DFT results

Q: What does r2SCAN meta-GGA give for Al2PSb (Pmc21)?
A: The volume is 24.6 Å3/atom.

Q: What does optB88-vdW give for ScMoV4 (F-43m)?
A: The volume is 15.1 Å3/atom.